Within rev-vdW-DF2, the reaction HCOOH* → HCOO* + H* on Rh(111) precovered with 1.3 acac per nm² (1.57 nm² cell, acac: acetylacetonate) is found to have an O-H separation at the saddle point for the dissociating bond of 1.53 angstrom, a magnitude of the TS imaginary frequency with the slab atoms held fixed of 505 cm^-1, a Bader charge on the adsorbate in the transition state (net) of -0.41 e and a zero-point energy contribution to the forward activation barrier of -0.19 eV.
Within ωB97X-D3(BJ), the formation of W(HCOO)(OH)Cl4 from WOCl4 and HCOOH via gas-phase addition is found to have an activation entropy at 298 K and 1 bar relative to the separated reactants on the singlet surface of -159.1 J/(mol K) and a ZPE contribution to ΔH‡ relative to the separated reactants on the singlet surface of -2.7 kJ mol⁻¹.